Calculated properties

Task: estimate the r²SCAN result for 4H-SiC:Al (P63mc, [Al] = 3.0×10²¹ cm⁻³, 6.25% of C sites) (periodic neutral impurity centers of 3m symmetry, hexagonal site with a first shell of 4 Si, pristine r2SCAN lattice vectors, non-SOC calculation) (remark: not checked against measurements; another form is close in energy, and other methods may prefer it).
Answer: theoretical mean energy of the second-lowest minority-spin impurity band in the gap (above the valence band edge) 1.46 eV, theoretical bottom of the second-lowest minority-spin impurity band in the gap (above the valence band edge) 0.99 eV, theoretical top of the second-lowest minority-spin impurity band in the gap (above the valence band edge) 2.66 eV, filling of the second-lowest minority-spin impurity band in the gap 93 %, share on Al of the second-lowest minority-spin impurity band in the gap 22 % and contribution of the neighbors of Al to the second-lowest minority-spin impurity band in the gap 33 %

Q: What does HSE06 on r²SCAN geometries give for 3C-SiC (F-43m) containing 1.5×10²¹ cm⁻³ of substitutional Ga_C (3.12% of the C sublattice) (periodically repeated neutral dopants, lattice constants fixed at the undoped r2SCAN values, no SOC) (remark: not checked against measurements; the valence band edge is ill-defined)?
A: The theoretical mean energy of the second-lowest minority-spin impurity band in the gap (above the valence band edge) is 1.43 eV, the theoretical bottom of the second-lowest minority-spin impurity band in the gap (above the valence band edge) is 1.24 eV, the theoretical top of the second-lowest minority-spin impurity band in the gap (above the valence band edge) is 1.56 eV, the filling of the second-lowest minority-spin impurity band in the gap is 50 %, the share on Ga of the second-lowest minority-spin impurity band in the gap is 30 % and the contribution of the neighbors of Ga to the second-lowest minority-spin impurity band in the gap is 25 %.